DFT results

Q: What does r²SCAN+rVV10 give for BaGeS3 (No. 14)?
A: The effective hole mass parallel to b is 0.67 m_e, the hole effective mass at 5 degrees from the crystallographic c direction is 2.5 m_e and the hole effective mass at 5 degrees from the direction perpendicular to the bc plane is 7.4 m_e.

Task: estimate the DFT-r2SCAN result for Ge3La5Ni (No. 193).
Answer: wavelength of the reflectance dip 590 nm and reflectivity at the dip wavelength 48 %

Q: What does DFT-r2SCAN give for B4NbU (No. 191)?
A: The nearest-neighbour B–B distance is 1.78 Å, the shortest Nb–B distance is 2.45 Å and the shortest U–B distance is 2.69 Å.

Q: What does r²SCAN+rVV10 give for EuKSe4V (No. 11)?
A: The net magnetization is 1.00 Bohr magnetons per atom.

Q: What does r²SCAN+rVV10 give for Sr4BiSbO (Cmcm)?
A: The convex hull distance ΔE_hull is 1 meV per atom, the cohesive energy Ec is 4.07 eV atom⁻¹, the crystal density is 5.39 g/cm³ and the formation energy with SOC is -1.781 eV atom⁻¹.

Task: estimate the r²SCAN+rVV10 result for Tl2PbZrTe4 (C2/c).
Answer: Tl 6s orbital occupancy per atom 1.9, VBM-referenced center of mass of the occupied Tl 6s partial DOS -5.57 eV, Tl 6p orbital occupancy per atom 1.1, Pb 6s orbital occupancy per atom 1.9, VBM-referenced center of mass of the occupied Pb 6s partial DOS -8.21 eV and Pb 6p orbital occupancy per atom 1.8

Q: What does DFT-r2SCAN give for NaIrIn5 (P4/mmm)?
A: The L* (CIELAB colour) is 85, the CIELAB a* (+ red, − green) is 0.00, the CIELAB yellow-blue coordinate b* is 1 and the CIELAB chroma is 1.

Task: estimate the r²SCAN+U+rVV10 result for Rb2VCl6 (Immm).
Answer: valence-band effective DOS at room temperature 8.7e+19 cm⁻³, energy separation to the next valence band of the same spin 0.30 eV and energy separation between the spin-up and spin-down valence-band maxima 0.37 eV